HSE06 predicts that Cl on C's site next to Sc on Si's site in 4H-SiC in P63mc (4H polytype, charge +1, spin 1/2, on the quasi-cubic site of C and the quasi-cubic site of Si, about Cs symmetry, nucleus: C with 4 Si at 1.87 to 1.89 Å, 4.37 Å from the atom with the most spin, mean of 2 alike) has a ¹³C hyperfine tensor eigenvalue with the smallest absolute value of 34.7 MHz, an intermediate-magnitude principal value of the ¹³C hyperfine tensor of 34.8 MHz, a ¹³C hyperfine principal value Azz (largest in magnitude) of 38.5 MHz and a core-polarization correction to the ¹³C Fermi-contact hyperfine coupling of -0.32 MHz.